Calculated properties

SmAg2Zn (C2/c) by PBEsol → avg. NN distance at the Sm site (12 neighbors) 3.161 Å